DFT results

Pd-Cu-Au-In compound PdCuAuIn [F-43m, no. 216] by DFT-r2SCAN -> permittivity at 633 nm (ε1) -8.1, permittivity at 633 nm (ε2) 4.4
ordered Zr0.25Ti0.75Ru [Pmmm, no. 47] by DFT-r2SCAN -> bulk modulus 216 GPa
LiAcW2O8 [P-1] by DFT-r2SCAN -> volume 14.0 Å³/atom
Sc-Hf-Rh-Ir compound ScHfRhIr [F-43m, no. 216] by DFT-r2SCAN -> elastic constant (C11) 192 GPa, elastic constant (C12) 182 GPa, elastic constant (C44) 71.6 GPa
cesium lithium plutonium chloride (CsLiPuCl6) [P-31c, no. 163] by DFT-HSE06 -> computed least direct gap 2.94 eV
ZrPdGa2 [P4/mmm] by DFT-r2SCAN -> electrons per atom (filled shells, Zr 4d) 3.2, band centre from the Fermi level (filled shells, Zr 4d) -2.36 eV, electrons per atom (filled shells, Pd 4d) 9.2, band centre from the Fermi level (filled shells, Pd 4d) -3.35 eV, electrons per atom (filled shells, Ga 4s) 1.1, band centre from the Fermi level (filled shells, Ga 4s) -6.47 eV
Fe2PS3 [Pm] by DFT-r2SCAN -> largest spin moment within a sphere 0.95 μB
Ba-Ca-Mg compound Ba2CaMg3 [P4/mmm, no. 123] by DFT-r2SCAN -> colour CIELAB (L*) 79, colour CIELAB (a*) -2, colour CIELAB (b*) -2, colour CIELAB (C*) 3